Calculated properties

When Tl2BiInI6 (R3) is calculated with r2SCAN+rVV10, the calculated least direct gap is 1.15 eV and the calculated band gap with spin-orbit coupling is 0.25 eV.